HSE06-D3(BJ)//r²SCAN+rVV10 with a ωB97M-V cluster correction run on dimerized Si(100)-(2×1) with one terminal Si-H bond per dimer atom, etch step (*Si)2(*SiH)Si• + C2F6(g) → (*Si)2(*SiH)SiF + CF3(CF2)(g) (the dangling bond taking F from C2F6), 1.18 nm² cell (remark: not checked against measurements) finished: adsorption energy before reaction (negative if bound) = -0.20 eV, reaction energy (from the separated reactants to the separated products) = -0.43 eV, reaction energy (from the separated reactants to the adsorbed products, before desorption) = -0.64 eV, desorption energy of the gaseous product = 0.21 eV